First-principles data

Compound & Space group & Functional & net magnetization [μB per atom] \\
\hline
ThCoAl & No. 12 & r2SCAN & 0.00 \\
KGaMo2O8 & P-3 & r2SCAN & 0.00 \\
SrCa$_{2}$TeO$_{6}$ & No. 4 & r2SCAN & 0.00 \\
Rb3(SO4)F & P-43m & r2SCAN & 0.00 \\
LiMg$_{2}$Pd & No. 225 & PBE & 0.00 \\
YSeF & Pnma & r2SCAN & 0.00 \\
CuGaGe$_{2}$N$_{4}$ & No. 82 & r2SCANh & 0.00 \\
Li$_{4}$TlY$_{3}$O$_{8}$ & No. 115 & r2SCAN & 0.00 \\
NpCoGa$_{7}$ & No. 99 & r2SCAN & 0.00 \\
Li3ScO3 & Pm-3m & r2SCAN & 0.00 \\
(C$_{2}$Cl$_{6}$)(Cl$_{2}$)$_{2}$(NH$_{3}$)$_{2}$ & No. 164 & r2SCAN+D4 & 0.00 \\
TaF$_{3}$ & No. 2 & r2SCAN+rVV10 & 0.00 \\
EuHg$_{2}$Bi & No. 225 & r2SCAN+rVV10 & 1.77 \\
ZnAl$_{2}$Te$_{4}$ & No. 227 & HSE06+D3 & 0.00 \\
K3BaIrO5 & P1 & r2SCAN & 0.00 \\
CeRe$_{4}$B$_{4}$ & No. 137 & r2SCAN & 0.00 \\
TaOCl$_{2}$ & No. 191 & r2SCAN & 0.00 \\
RuV$_{2}$O$_{6}$ & No. 136 & r2SCAN & 0.00 \\
Ce$_{3}$V$_{2}$N$_{6}$ & No. 139 & r2SCAN & 0.00 \\
BiHgS$_{2}$Cl & No. 62 & r2SCAN+D3 & 0.00 \\
CuPt-ordered In$_{2}$SbAs & - & r2SCAN+rVV10 & 0.00 \\
ZrNi$_{9}$Si$_{4}$ & No. 140 & r2SCAN & 0.00 \\
(H$_{3}$O)Cl$_{5}$ & No. 8 & PBE+D3 & 0.00 \\
KAuBr$_{2}$ & No. 140 & r2SCAN+rVV10 & 0.00 \\